Simulation summary

| compound | system | method | remark | result |
|---|---|---|---|---|
| loss of one H atom from adsorbed IrH(CO)4 to the Ir(111) surface, leaving Ir(CO)4* and H*, at an oxygen precoverage of 7.8 atoms per nm² | in-plane cell area 1.03 nm² | harmonic transition-state theory on optB88-vdW//rev-vdW-DF2 | the same calculation in rev-vdW-DF2 missed its lab check on clean surfaces' barriers; the layer rearranges into a higher form than its reference, and a lower one may exist; an adsorbed state may be short-lived; may be too fast, as any rise to the separated fragments isn't counted | log10 of the forward rate coefficient in s⁻¹ at 200 °C 12.6; log10 of the forward rate coefficient in s⁻¹ at 300 °C 12.6; log10 of the forward rate coefficient in s⁻¹ at 400 °C 12.6 |
| AlCl3* → AlCl2* + Cl* on Al/Sc-terminated Al3Sc(111) with 3.0 (Cp) per nm² already adsorbed | in-plane cell area 2.03 nm² | harmonic transition-state theory on optB88-vdW//rev-vdW-DF2 | the same calculation in rev-vdW-DF2 missed its lab check on clean surfaces' barriers; the surface itself rearranges; the saddle has no imaginary mode on a rigid slab; may include a further rebuilding of the surface; may be too fast, as any rise to the separated fragments isn't counted | log10 of the forward rate coefficient in s⁻¹ at 200 °C 8.4; log10 of the forward rate coefficient in s⁻¹ at 300 °C 9.1; log10 of the forward rate coefficient in s⁻¹ at 400 °C 9.6 |
| reaction Ni(CH2CHCH2)(Cp)* → Ni(CH2CCH2)(Cp)* + H* on Si-terminated NiSi2(111) precovered with 5.2 H per nm² | in-plane cell area 1.15 nm² | harmonic transition-state theory on optB88-vdW//rev-vdW-DF2 | the same calculation in rev-vdW-DF2 missed its lab check on clean surfaces' barriers; the saddle is mainly another motion than the bond's breaking; may be too fast, as any rise to the separated fragments isn't counted | log10 of the forward rate coefficient in s⁻¹ at 200 °C 0.2; log10 of the forward rate coefficient in s⁻¹ at 300 °C 2.4; log10 of the forward rate coefficient in s⁻¹ at 400 °C 4.0; log10 of the reactive sticking coefficient at 300 °C, neglecting site blocking by the layer -1.9 |
| the reaction Rh(acac)3* → Rh(CH3C(O)CHC(CH2)O)(acac)2* + H* on Rh(211) precovered with 5.6 NH per nm² | 1.78 nm² cell, acac: acetylacetonate | harmonic transition-state theory on optB88-vdW//rev-vdW-DF2 | the same calculation in rev-vdW-DF2 missed its lab check on clean surfaces' barriers; may be too fast, as any rise to the separated fragments isn't counted | log10 of the forward rate coefficient in s⁻¹ at 200 °C 5.3; log10 of the forward rate coefficient in s⁻¹ at 300 °C 6.4; log10 of the forward rate coefficient in s⁻¹ at 400 °C 7.2 |
| reaction CpZrCl3* + AlI3* → CpZrCl2* + AlClI3* on the Al-terminated ZrAl3(110) surface (D0_23 structure) | - | harmonic transition-state theory on RPBE//rev-vdW-DF2 | the saddle has no imaginary mode on a rigid slab; the saddle is mainly another motion than the bond's breaking; further bonds break past the saddle | log10 of the forward reaction rate per site in s⁻¹ at unit coverages and 200 °C 5.0; log10 of the forward reaction rate per site in s⁻¹ at unit coverages and 300 °C 6.2; log10 of the forward reaction rate per site in s⁻¹ at unit coverages and 400 °C 7.0; common logarithm of the rate constant of the back reaction in s⁻¹ per site, at 300 °C and unit coverages 8.3 |
| reaction SiH3N(CH3)2* → N(CH3)2* + SiH3* on Si-terminated IrSi(011) (axes b < a < c) precovered with 5.1 F per nm² | in-plane cell area 1.57 nm² | harmonic transition-state theory on RPBE//rev-vdW-DF2 | it may split as it lands; the surface itself rearranges; only an estimate, as no saddle converged; may be too fast, as any rise to the separated fragments isn't counted | log10 of the forward rate coefficient in s⁻¹ at 200 °C -2.1; log10 of the forward rate coefficient in s⁻¹ at 300 °C 0.4; log10 of the forward rate coefficient in s⁻¹ at 400 °C 2.1 |
| the reaction AlH(CH3)2Cl* → Al(CH3)2Cl* + H* on Al/Ru-terminated RuAl(110) | - | harmonic transition-state theory on optB88-vdW//rev-vdW-DF2 | the same calculation in rev-vdW-DF2 missed its lab check on barriers; the saddle is mainly another motion than the bond's breaking; further bonds break past the saddle | log10 of the forward rate coefficient in s⁻¹ at 200 °C 12.6; log10 of the forward rate coefficient in s⁻¹ at 300 °C 12.6; log10 of the forward rate coefficient in s⁻¹ at 400 °C 12.7; common logarithm of the rate constant of the back reaction in s⁻¹ per site, at 300 °C and unit coverages 7.8 |
| reaction Co(tmeda)Cl2* → CoCl2* + tmeda* on Si-terminated CoSi2(111) precovered with 8.1 Cl per nm² | 1.49 nm² cell, tmeda: tetramethylethylenediamine | harmonic transition-state theory on rev-vdW-DF2 | this method missed its lab check on clean surfaces' barriers; the surface itself rearranges; only an estimate, as no saddle converged; may be too fast, as any rise to the separated fragments isn't counted | log10 of the forward rate coefficient in s⁻¹ at 200 °C -8.0; log10 of the forward rate coefficient in s⁻¹ at 300 °C -3.9; log10 of the forward rate coefficient in s⁻¹ at 400 °C -1.0; log10 of the reactive sticking coefficient at 300 °C, neglecting site blocking by the layer -14.3 |
| elementary step SiCl4* → SiCl3* + Cl* on the Si termination of tetragonal WSi2(112) at 12.1 nm⁻² O precoverage | in-plane cell area 1.24 nm² | harmonic transition-state theory on RPBE//rev-vdW-DF2 | the surface itself rearranges; the barrier may be too high, as the path starts above the reactants' lowest state; the layer rearranges into a higher form than its reference, and a lower one may exist; may include a further rebuilding of the surface; the barrier may be too low, as DFT didn't follow the whole path; may be too fast, as any rise to the separated fragments isn't counted; the reactant is unbound in this method, so this means little | log10 of the forward rate coefficient in s⁻¹ at 200 °C -12.0; log10 of the forward rate coefficient in s⁻¹ at 300 °C -7.7; log10 of the forward rate coefficient in s⁻¹ at 400 °C -4.6 |
| reaction Zn(C2H5)2* → Zn(C2H5)* + C2H5* on Ru(0001) precovered with 3.1 Me-amd per nm² | 1.59 nm² cell, Me-amd: N,N'-dimethylacetamidinate | harmonic transition-state theory on optB88-vdW//rev-vdW-DF2 | the same calculation in rev-vdW-DF2 missed its lab check on clean surfaces' barriers; may be too fast, as any rise to the separated fragments isn't counted | log10 of the forward rate coefficient in s⁻¹ at 200 °C 10.3; log10 of the forward rate coefficient in s⁻¹ at 300 °C 10.6; log10 of the forward rate coefficient in s⁻¹ at 400 °C 10.7 |
| dissociation of adsorbed SiH3CH3 into adsorbed CH3 and SiH3 on Ni/Si-terminated NiSi(010) (lattice parameters b < a < c) | - | harmonic transition-state theory on RPBE//rev-vdW-DF2 | - | log10 of the forward rate coefficient in s⁻¹ at 200 °C 1.1; log10 of the forward rate coefficient in s⁻¹ at 300 °C 3.1; log10 of the forward rate coefficient in s⁻¹ at 400 °C 4.5; log10 of the reactive sticking probability at 300 °C -12.1 |
| reaction Cu(hfac)(vtms)* → Cu(hfac)* + vtms* on Al-terminated θ-CuAl2(001) precovered with 21.9 Cu per nm² | 1.83 nm² cell, hfac: hexafluoroacetylacetonate, vtms: vinyltrimethylsilane, SiC5H12 | harmonic transition-state theory on optB88-vdW//rev-vdW-DF2 | the same calculation in rev-vdW-DF2 missed its lab check on clean surfaces' barriers; the surface itself rearranges; the layer rearranges into a lower form than its reference; it may split as it lands; counts from the reactant's rearranged layer; the layer is metastable; may be too fast, as any rise to the separated fragments isn't counted | log10 of the forward rate coefficient in s⁻¹ at 200 °C 10.5; log10 of the forward rate coefficient in s⁻¹ at 300 °C 10.8; log10 of the forward rate coefficient in s⁻¹ at 400 °C 11.1 |
| reaction AlH3(N(CH3)3)* → AlH2(N(CH3)3)* + H* on Al/Co-terminated CoAl(110) precovered with 6.6 Cl per nm² | in-plane cell area 0.91 nm² | harmonic transition-state theory on r2SCAN+rVV10//rev-vdW-DF2 | the same calculation in rev-vdW-DF2 missed its lab check on clean surfaces' barriers; the layer rearranges into a higher form than its reference, and a lower one may exist; the energy of spin polarization is rev-vdW-DF2's; the slab's lower magnetic state isn't used; may be too fast, as any rise to the separated fragments isn't counted | log10 of the forward rate coefficient in s⁻¹ at 200 °C 11.9; log10 of the forward rate coefficient in s⁻¹ at 300 °C 12.2; log10 of the forward rate coefficient in s⁻¹ at 400 °C 12.3 |
| bond scission in Ni(PF3)4* to give Ni(PF3)3* and PF3* on the NiAl(110) slab terminated by Al and Ni and precovered with nickel at 21.9 atoms/nm² | in-plane cell area 1.64 nm² | harmonic transition-state theory on rev-vdW-DF2 | this method missed its lab check on clean surfaces' barriers; the program warned about an electronic state; only an estimate, as no saddle converged; may be too fast, as any rise to the separated fragments isn't counted; further bonds break past the saddle | log10 of the forward rate coefficient in s⁻¹ at 200 °C 7.3; log10 of the forward rate coefficient in s⁻¹ at 300 °C 7.9; log10 of the forward rate coefficient in s⁻¹ at 400 °C 8.4; log10 of the reactive sticking probability at 300 °C -4.9 |
| CH3N(C)CHCNC(ads) → CH3N(C)CHC(ads) + CN(ads) on Co(0001) | - | harmonic transition-state theory on r2SCAN+rVV10//rev-vdW-DF2 | the same calculation in rev-vdW-DF2 missed its lab check on barriers | log10 of the forward rate coefficient in s⁻¹ at 200 °C 8.4; log10 of the forward rate coefficient in s⁻¹ at 300 °C 9.3; log10 of the forward rate coefficient in s⁻¹ at 400 °C 9.9; common logarithm of the rate constant of the back reaction in s⁻¹ per site, at 300 °C and unit coverages 4.1 |
| reaction Ti(N(CH3)2)2Cl2* → Ti(N(CH3)2)Cl2* + N(CH3)2* on Si-terminated C49-TiSi2(021) (axes a < c < b) | - | harmonic transition-state theory on optB88-vdW//rev-vdW-DF2 | the same calculation in rev-vdW-DF2 missed its lab check on barriers | log10 of the forward rate coefficient in s⁻¹ at 200 °C 8.8; log10 of the forward rate coefficient in s⁻¹ at 300 °C 9.5; log10 of the forward rate coefficient in s⁻¹ at 400 °C 10.0; common logarithm of the rate constant of the back reaction in s⁻¹ per site, at 300 °C and unit coverages 5.5; log10 of the reactive sticking probability at 300 °C 0.0 |
| O loss from MoO2(acac)2* to give MoO(acac)2*, with O left adsorbed, on Mo(321) already covered by 5.4 adsorbed Al per nm² | 1.67 nm² cell, acac: acetylacetonate | harmonic transition-state theory on RPBE//rev-vdW-DF2 | may be too fast, as any rise to the separated fragments isn't counted | log10 of the forward rate coefficient in s⁻¹ at 200 °C 6.2; log10 of the forward rate coefficient in s⁻¹ at 300 °C 7.7; log10 of the forward rate coefficient in s⁻¹ at 400 °C 8.7; log10 of the reactive sticking probability at 300 °C 0.0 |
| the reaction TaCp2* + H* → Ta(Cp)* + CpH* on Si-terminated TaSi2(10-12) | - | harmonic transition-state theory on r2SCAN+rVV10//rev-vdW-DF2 | the same calculation in rev-vdW-DF2 missed its lab check on barriers; the saddle is only one stage's, and another may be higher; the barrier may be far too high, as the path may not begin at the reactant's lowest pose; DFT didn't follow the whole path | log10 of the forward reaction rate per site in s⁻¹ at unit coverages and 200 °C 0.6; log10 of the forward reaction rate per site in s⁻¹ at unit coverages and 300 °C 2.8; log10 of the forward reaction rate per site in s⁻¹ at unit coverages and 400 °C 4.3; common logarithm of the rate constant of the back reaction in s⁻¹ per site, at 300 °C and unit coverages -7.5 |
| reaction Cu(P(CH3)3)(acac)* + H* → Cu(P(CH3)3)* + Hacac* on Al/Cu-terminated η2-CuAl(001) (axes b < c < a) | Hacac: acetylacetone (enol), acac: acetylacetonate | harmonic transition-state theory on RPBE//rev-vdW-DF2 | the path's real top is probably higher; only an estimate, as no saddle converged | log10 of the forward reaction rate per site in s⁻¹ at unit coverages and 200 °C -2.5; log10 of the forward reaction rate per site in s⁻¹ at unit coverages and 300 °C 0.2; log10 of the forward reaction rate per site in s⁻¹ at unit coverages and 400 °C 2.1; common logarithm of the rate constant of the back reaction in s⁻¹ per site, at 300 °C and unit coverages -0.7 |
| the reaction CCHCH2CHCCHCH2CO* + O* → CCHCH2CHCCHCHCO* + OH* on Pt(111) | - | harmonic transition-state theory on rev-vdW-DF2 | this method missed its lab check on barriers | log10 of the forward reaction rate per site in s⁻¹ at unit coverages and 200 °C 1.5; log10 of the forward reaction rate per site in s⁻¹ at unit coverages and 300 °C 3.6; log10 of the forward reaction rate per site in s⁻¹ at unit coverages and 400 °C 5.0; common logarithm of the rate constant of the back reaction in s⁻¹ per site, at 300 °C and unit coverages 1.9 |
| reaction CO* → C* + O* on Si-terminated NbSi2(10-12) precovered with 11.7 O per nm² | in-plane cell area 1.53 nm² | harmonic transition-state theory on RPBE//rev-vdW-DF2 | the surface itself rearranges; the layer rearranges into a higher form than its reference, and a lower one may exist; the layer has a lower arrangement that the search missed; may include a further rebuilding of the surface | log10 of the forward rate coefficient in s⁻¹ at 200 °C 4.3; log10 of the forward rate coefficient in s⁻¹ at 300 °C 5.6; log10 of the forward rate coefficient in s⁻¹ at 400 °C 6.5 |
| elementary step C2H2* → CHC* + H* on the Si-terminated ZrSi2(021) surface, axes c < a < b | - | harmonic transition-state theory on rev-vdW-DF2 | this method missed its lab check on barriers | log10 of the forward rate coefficient in s⁻¹ at 200 °C 5.6; log10 of the forward rate coefficient in s⁻¹ at 300 °C 6.9; log10 of the forward rate coefficient in s⁻¹ at 400 °C 7.9; common logarithm of the rate constant of the back reaction in s⁻¹ per site, at 300 °C and unit coverages 7.4; log10 of the reactive sticking probability at 300 °C 0.0 |
| reaction Hf(NH2)CpCl2* → Hf(NH2)Cl2* + (Cp)* on Hf/N-terminated HfN(100) | - | harmonic transition-state theory on rev-vdW-DF2 | this method missed its lab check on barriers; close to its periodic image, so may depend on the cell's size | log10 of the forward rate coefficient in s⁻¹ at 200 °C 5.5; log10 of the forward rate coefficient in s⁻¹ at 300 °C 7.0; log10 of the forward rate coefficient in s⁻¹ at 400 °C 8.1; common logarithm of the rate constant of the back reaction in s⁻¹ per site, at 300 °C and unit coverages 10.1 |
| SiH3Cl* → SiH3* + Cl* on Ru/Si-terminated RuSi(110) (CsCl-type) with 12.3 F per nm² already adsorbed | in-plane cell area 0.97 nm² | harmonic transition-state theory on rev-vdW-DF2 | this method missed its lab check on clean surfaces' barriers; the surface itself rearranges; the layer rearranges into a lower form than its reference; an adsorbed state may be short-lived; it may split as it lands; the layer has a lower arrangement that the search missed; the barrier may be far too high, as the path may not begin at the reactant's lowest pose; counts from the reactant's rearranged layer; the top may be too high, as its layer is in a higher form than the reactant's; may include a further rebuilding of the surface; only an estimate, as no saddle converged | log10 of the forward rate coefficient in s⁻¹ at 200 °C -4.2; log10 of the forward rate coefficient in s⁻¹ at 300 °C -1.5; log10 of the forward rate coefficient in s⁻¹ at 400 °C 0.4 |
| surface step NH* + O* → OH* + N* over Al-terminated Ni2Al3(10-11) | - | harmonic transition-state theory on r2SCAN+rVV10//rev-vdW-DF2 | the same calculation in rev-vdW-DF2 missed its lab check on barriers; a much lower path may exist | log10 of the forward reaction rate per site in s⁻¹ at unit coverages and 200 °C -6.6; log10 of the forward reaction rate per site in s⁻¹ at unit coverages and 300 °C -3.2; log10 of the forward reaction rate per site in s⁻¹ at unit coverages and 400 °C -0.8; common logarithm of the rate constant of the back reaction in s⁻¹ per site, at 300 °C and unit coverages -1.3 |
| reaction Pt(CH3)2(CO)2* → Pt(CH3)(CO)2* + CH3* on Si-terminated PtSi(011) (axes b < a < c) precovered with 3.8 N(CH3)2 per nm² | in-plane cell area 1.58 nm² | harmonic transition-state theory on optB88-vdW//rev-vdW-DF2 | the same calculation in rev-vdW-DF2 missed its lab check on clean surfaces' barriers; may be too fast, as any rise to the separated fragments isn't counted | log10 of the forward rate coefficient in s⁻¹ at 200 °C 8.0; log10 of the forward rate coefficient in s⁻¹ at 300 °C 8.9; log10 of the forward rate coefficient in s⁻¹ at 400 °C 9.5; log10 of the reactive sticking coefficient at 300 °C, neglecting site blocking by the layer -3.4 |
| the reaction ScCl3* + SiCl3* → ScCl2* + SiCl4* on Sc/Si-terminated ScSi(010) (axes c < a < b) | - | harmonic transition-state theory on optB88-vdW//rev-vdW-DF2 | the same calculation in rev-vdW-DF2 missed its lab check on barriers; only an estimate, as no saddle converged; a reactant or product has no intact minimum; further bonds break past the saddle | log10 of the forward reaction rate per site in s⁻¹ at unit coverages and 200 °C -29.0; log10 of the forward reaction rate per site in s⁻¹ at unit coverages and 300 °C -21.4; log10 of the forward reaction rate per site in s⁻¹ at unit coverages and 400 °C -16.0 |